First-principles data

Task: estimate the r²SCAN with HSE06 band edges result for SrLaGa3O7 [Cmm2].
Answer: Fermi-level limit for hole doping measured upward from the top of the valence band 2.05 eV and n-type doping limit below the CBM 0.88 eV

Task: estimate the r²SCAN with HSE06 band edges result for type-II clathrate germanium.
Answer: Fermi-level limit for hole doping measured upward from the top of the valence band -0.22 eV and n-type doping limit below the CBM -1.01 eV

Task: estimate the r²SCAN with HSE06 band edges result for antifluorite dimagnesium silicide.
Answer: Fermi-level limit for hole doping measured upward from the top of the valence band -0.31 eV and n-type doping limit below the CBM -0.67 eV

Task: estimate the r²SCAN with HSE06 band edges result for Cu2HfTe2Se [C2/m, no. 12].
Answer: Fermi-level limit for hole doping measured upward from the top of the valence band -0.46 eV and n-type doping limit below the CBM 0.47 eV

Q: What does r²SCAN with HSE06 band edges give for SrZrF6 (strontium hexafluorozirconate) [Cmme, no. 67] (remark: only lower bounds)?
A: The Fermi-level limit for hole doping measured upward from the top of the valence band is 0.85 eV and the n-type doping limit below the CBM is 0.89 eV.

Task: estimate the r²SCAN with HSE06 band edges result for Ba4B2ON4 [Cmce, no. 64].
Answer: Fermi-level limit for hole doping measured upward from the top of the valence band 1.57 eV

Task: estimate the r²SCAN with HSE06 band edges result for Ca2TiSnSi2O10 [P-1, no. 2] (remark: only lower bounds).
Answer: Fermi-level limit for hole doping measured upward from the top of the valence band 1.49 eV and n-type doping limit below the CBM 0.57 eV

Q: What does r²SCAN with HSE06 band edges give for olivine-type Mg2SiSe4?
A: The Fermi-level limit for hole doping measured upward from the top of the valence band is -0.07 eV and the n-type doping limit below the CBM is 0.85 eV.

Task: estimate the r²SCAN with HSE06 band edges result for Al2O3 (aluminum(III) oxide) [Pna2_1, no. 33] (remark: only lower bounds).
Answer: Fermi-level limit for hole doping measured upward from the top of the valence band 0.74 eV and n-type doping limit below the CBM 1.18 eV

Q: What does r²SCAN with HSE06 band edges give for Sr3Ga2O6 [I4/mmm]?
A: The Fermi-level limit for hole doping measured upward from the top of the valence band is 0.74 eV and the n-type doping limit below the CBM is -0.09 eV.

Q: What does r²SCAN+rVV10 with HSE06 band edges give for epsilon-gallium monoselenide?
A: The Fermi-level limit for hole doping measured upward from the top of the valence band is -0.62 eV and the n-type doping limit below the CBM is -0.22 eV.

Task: estimate the r²SCAN+rVV10 with HSE06 band edges result for LiBaAs [P-6m2, no. 187].
Answer: Fermi-level limit for hole doping measured upward from the top of the valence band -0.28 eV and n-type doping limit below the CBM -0.62 eV